Calculated properties

B3 BeSe | HSE06@PBE | calculated widest gap near the Fermi level: 3.518 eV | calculated gap between filled and empty levels: 3.518 eV; vs experiment: band gap = 4.2 eV
ScMnAu4 (C2/m), (010) surface, 7.2 Å film | DFT (LDA) | density of states within about 0.2 eV of the Fermi level: 0.595 states/eV per atom | spin polarisation near the Fermi level: -11.91 % | largest spin moment on one atom: 3.954 μB
(100) Al2Sc3N5 surface (No. 12), 13.9-Å-thick slab | vdW-DF-C09 | electron affinity: 3.62 eV
Cd4Se3S (No. 215) | DFT-PBEsol | density: 5.456 g/cm³ | mean distance to the nearest neighbour: 2.577 Å | lattice constant a: 6.025 Å | mean distance from Se to its 4 nearest neighbours: 2.631 Å | mean distance from S to its 4 nearest neighbours: 2.545 Å
ZnHg3Cd2Se3Te3 (No. 8) | SevenNet-l3i5 (machine-learned potential) | volume: 32.3 Å³/atom
InAuSeTe (No. 160), Cd-for-In substitution (CdIn), substitution level 1/7 | DFT-PBE | lattice constant a: 4.513 Å | lattice constant c: 21.84 Å | mean distance from the doped site to its 4 nearest neighbours: 2.831 Å | change in volume per atom: -0.905 %
Zn2Cd3S5 (No. 8), Mg-for-Cd substitution (MgCd) (site 2 of 3), substitution level 1/9 | PBE0@PBE | calculated widest gap near the Fermi level: 3.118 eV | calculated gap between filled and empty levels: 3.118 eV
Cd (No. 225) | revPBE+D3(BJ) | density of states within about 0.2 eV of the Fermi level: 0.375 states/eV per atom